DFT results

compound & system & theory & remark & result \\
\hline
amorphous indium-gallium oxide (1:1 In:Ga) & O atom (bonded to 2 In and 1 Ga; 4.00 Å from the defect) at an O vacancy holding one H (charge +1; as H on metal; the missing O was bonded to 3 In and 1 Ga; nearest metals Ga at 1.9 Å, In at 2.2 Å, In at 2.5 Å, In at 2.8 Å and In at 3.2 Å) & r2SCAN & such values missed their lab check; a learned potential made the glass & quadrupole coupling C_Q of ¹⁷O 5.47 MHz; field-gradient asymmetry η 0.22 \\
low-density a-InGaZnO4 model with ρ = 5.53 g·cm⁻³ & O atom (bonded to 2 In, 1 Ga and 1 Zn; 3.11 Å from the defect) at interstitial H (charge -1; as H on metal; nearest metals In at 1.7 Å, Ga at 2.9 Å, In at 2.9 Å, Ga at 3.4 Å and Ga at 3.5 Å) & HSE06 on r2SCAN geometries & such values missed their lab check; a learned potential made the glass; usually not the lowest form at this charge; includes a lasting rearrangement of the glass & quadrupole coupling C_Q of ¹⁷O -3.71 MHz \\
amorphous In-Ga-Zn-O (In:Ga:Zn = 2:1:3) & O atom (bonded to 3 In and 1 Ga; 2.75 Å from the defect) at an O vacancy holding two H (charge 0; as two H on metals; the missing O was bonded to 1 In and 2 Zn; nearest metals Zn at 2.2 Å, In at 2.2 Å, Zn at 2.4 Å, In at 2.9 Å and Zn at 3.2 Å) & LAK on r2SCAN geometries & such values missed their lab check; a learned potential made the glass; the sign means little, as η is near 1 & quadrupole coupling C_Q of ¹⁷O -2.83 MHz \\
amorphous Ga2O3 & O atom (bonded to 3 Ga at 1.85 to 1.91 Å), defect-free, quenched sample 3 & r2SCAN & such values missed their lab check; a learned potential made the glass & quadrupole coupling C_Q of ¹⁷O 5.67 MHz; field-gradient asymmetry η 0.58 \\
amorphous In-Ga-Zn-O (In:Ga:Zn = 2:1:2) & O atom (bonded to 1 Ga and 2 Zn at 1.80 to 1.94 Å), defect-free, quenched sample 4 & r2SCAN & such values missed their lab check; a learned potential made the glass; the sign means little, as η is near 1 & quadrupole coupling C_Q of ¹⁷O 4.88 MHz; field-gradient asymmetry η 0.93 \\
amorphous gallium-zinc oxide (2:1 Ga:Zn) & O atom (bonded to 3 Ga and 1 Zn; 2.96 Å from the defect) at interstitial H (charge +1; as a hydroxyl; nearest metals Ga at 2.4 Å, Ga at 2.5 Å, Zn at 2.8 Å, Zn at 2.9 Å and Zn at 3.3 Å) & LAK on r2SCAN geometries & such values missed their lab check; a learned potential made the glass; includes a lasting rearrangement of the glass & quadrupole coupling C_Q of ¹⁷O 2.16 MHz \\
amorphous In-Ga-Zn-O (In:Ga:Zn = 3:1:1) & O atom (bonded to 3 In; 1.69 Å from the defect) at interstitial H (charge +1; as a hydroxyl; nearest metals In at 2.6 Å, In at 2.6 Å, In at 2.8 Å, In at 2.9 Å and In at 3.1 Å) & LAK on r2SCAN geometries & such values missed their lab check; a learned potential made the glass & quadrupole coupling C_Q of ¹⁷O 3.83 MHz \\
amorphous In-Ga-Zn-O (In:Ga:Zn = 1:1:4) & O atom (bonded to 1 In and 2 Zn at 1.90 to 2.10 Å), defect-free, quenched sample 1 & r2SCAN with semicore states & such values missed their lab check; a learned potential made the glass & quadrupole coupling C_Q of ¹⁷O 3.58 MHz \\
amorphous In-Ga-Zn-O (In:Ga:Zn = 5:1:6) & O atom (neighbours Zn at 1.95 Å (which has 5 O), Zn at 2.04 Å (5 O), In at 2.15 Å (5 O), In at 2.27 Å (5 O); 2.74 Å from the defect) at interstitial H (charge -1; as H on metal; nearest metals In at 1.8 Å, Zn at 2.2 Å, Zn at 2.5 Å, Zn at 3.2 Å and In at 3.3 Å) & r2SCAN & such values missed their lab check; a learned potential made the glass; usually not the lowest form at this charge & quadrupole coupling C_Q of ¹⁷O -2.38 MHz; field-gradient asymmetry η 0.41 \\
amorphous In-Ga-Zn-O (In:Ga:Zn = 2:2:1) & O atom (bonded to 2 In and 2 Zn; 3.03 Å from the defect) at interstitial H (charge -1; as a hydroxyl; nearest metals In at 2.6 Å, In at 2.6 Å, In at 2.8 Å, Zn at 3.1 Å and In at 3.2 Å) & HSE06 on r2SCAN geometries & such values missed their lab check; a learned potential made the glass; metals trap two of the electrons, and in HSE06 such forms are almost never as stable as charge +1; includes a lasting rearrangement of the glass & quadrupole coupling C_Q of ¹⁷O 3.49 MHz \\
amorphous In-Ga oxide (In:Ga = 1:5) & O atom (bonded to 1 In and 2 Ga; 2.97 Å from the defect) at interstitial H (charge +1; as a hydroxyl; nearest metals Ga at 2.4 Å, Ga at 2.5 Å, In at 2.7 Å, Ga at 2.8 Å and Ga at 3.0 Å) & HSE06 on r2SCAN geometries & such values missed their lab check; a learned potential made the glass & quadrupole coupling C_Q of ¹⁷O 5.80 MHz \\
amorphous In-Zn oxide (In:Zn = 1:5) & O atom (bonded to 4 Zn; 3.68 Å from the defect) at an O vacancy (charge 0; the missing O was bonded to 1 In and 4 Zn; nearest metals Zn at 1.7 Å, Zn at 1.7 Å, In at 2.3 Å, Zn at 2.3 Å and Zn at 2.4 Å) & r2SCAN & such values missed their lab check; a learned potential made the glass; it may ionize in a larger cell & quadrupole coupling C_Q of ¹⁷O 3.45 MHz; field-gradient asymmetry η 0.61 \\
amorphous In-Ga-Zn-O (In:Ga:Zn = 10:1:1) & O atom (bonded to 3 In and 1 Zn at 1.89 to 2.21 Å), defect-free, quenched sample 4 & r2SCAN & such values missed their lab check; a learned potential made the glass & quadrupole coupling C_Q of ¹⁷O -0.56 MHz; field-gradient asymmetry η 0.50 \\
amorphous In-Ga-Zn-O (In:Ga:Zn = 5:1:3) & O atom (bonded to 3 In and 1 Zn; 3.74 Å from the defect) at an O vacancy (charge 0; the missing O was bonded to 4 In; nearest metals In at 1.8 Å, In at 2.2 Å, In at 2.3 Å, In at 2.5 Å and In at 3.7 Å) & HSE06 on r2SCAN geometries & such values missed their lab check; a learned potential made the glass & quadrupole coupling C_Q of ¹⁷O 2.72 MHz \\
amorphous gallium-zinc oxide (1:5 Ga:Zn) & O atom (bonded to 3 Zn; 3.45 Å from the defect) at an O vacancy (charge 0; the missing O was bonded to 4 Zn; nearest metals Zn at 1.5 Å, Zn at 1.6 Å, Zn at 2.3 Å, Zn at 2.4 Å and Zn at 3.6 Å) & r2SCAN & such values missed their lab check; a learned potential made the glass & quadrupole coupling C_Q of ¹⁷O 3.32 MHz; field-gradient asymmetry η 0.06 \\
amorphous In-Ga-Zn-O (In:Ga:Zn = 1:3:6) & O atom (bonded to 4 Zn; 3.02 Å from the defect) at interstitial H (charge -1; as a hydroxyl; nearest metals Zn at 2.5 Å, Zn at 2.6 Å, In at 2.7 Å, Ga at 3.0 Å and Zn at 3.0 Å) & LAK on r2SCAN geometries & such values missed their lab check; a learned potential made the glass; it may ionize in a larger cell; metals trap two of the electrons, and in HSE06 such forms are almost never as stable as charge +1; includes a lasting rearrangement of the glass & quadrupole coupling C_Q of ¹⁷O -2.94 MHz \\